We ran rev-vdW-DF2 on Ba3Sr5Ca2Zn2 in Imm2 (remark: doubtful: it includes the strain energy of another functional's geometry) and found that its energy relative to the composition-weighted average of Ba4CaZn and Sr4CaZn in their P4/mmm forms is -4.864 meV per atom.
When BaSr3CaZn in I4/mmm is calculated with MS-B86bl (remark: doubtful: it includes the strain energy of another functional's geometry), the energy relative to the composition-weighted average of Ba4CaZn and Sr4CaZn in their P4/mmm forms is -9.655 meV per atom.